1. orthorhombic Ta4NbRh (space group Cmmm): PBEsol+SOC SC transition temperature (mu star = 0.10) 0.00 K, SC transition temperature (mu star = 0.16) 0.00 K
2. hexagonal moly disulfide (MoS2) (space group P-6m2): r²SCAN and r²SCAN+rVV10 (remark: signs depend on the cell's orientation) r22 (electronic contribution) 0.00 pm/V